First-principles data

At the HSE06 hybrid DFT level, InN$_{4}$Sc$_{2}$Y [Cmmm, #65] (remark: without LO-TO splitting) shows a highest zone-center phonon of 646 cm-1.